[hybrid DFT (HSE06)] tetragonal InAl3P4 [P-4m2]: calculated energy band gap = 2.25 eV
[HISS] chalcopyrite MgSnAs2: calculated energy band gap = 1.69 eV
[hybrid DFT (HSE06)] half-Heusler HfPtGe, uniaxial strain ∥ [001]: +1.2%: calculated energy band gap = 1.46 eV
[hybrid DFT (HSE06)] orthorhombic Sn3Si6C [Imm2], biaxially strained by +2% in the (001) plane: calculated energy band gap = 0.00 eV
[PBEsol+DMFT] orthorhombic NbW3 [Immm], P = 8 GPa: calculated energy band gap = 0.00 eV
[HSEsol] hexagonal AgSn2 [P6_3/mmc]: calculated energy band gap = 0.00 eV
[DD-RSH-CAM] hexagonal RbY2InS4 [P-6m2], biaxially strained by -2% in the (11-20) plane: calculated energy band gap = 2.57 eV
[hybrid DFT (HSE06)] rhombohedral YAl3O6 [R3]: calculated energy band gap = 6.93 eV
[HSE06+D3] rhombohedral sodium zirconium chloride [R-3]: calculated energy band gap = 5.05 eV
[HISS] tetragonal MgCd2HgTe4 [P-42m]: calculated energy band gap = 1.79 eV
[DD-r²SCANH] tetragonal Cs2SnClBr5 [I4mm]: calculated energy band gap = 4.36 eV
[DFT (r2SCAN)] tetragonal VNi2Zn [P4/mmm], in the VRu2Zn lattice: calculated energy band gap = 0.00 eV